DFT results

Ga₃AsSb₂ (Imm2)
functional: DFT (PBE)
cell volume per atom: 28 Å³/atom

Ge₃Si (P6₃mc)
functional: DFT (PBE)
a: 4.013 Å
c: 13.16 Å
mass density: 4.451 g cm⁻³
mean nearest-neighbour distance: 2.441 Å

rhombohedral BiFeO₃ (R3c), under 10 GPa pressure
functional: mBJ
largest local magnetic moment (spin contribution): 3.981 μ_B
lab value: BiFeO3 (perovskite, R3c) at ambient pressure: ordered moment = 3.7 μB (for Fe, neutron diffraction)

MgCdS₂ (R3m), (0001)-plane biaxial strain: +1%
functional: RPBE
effective mass of electrons: 0.20 m₀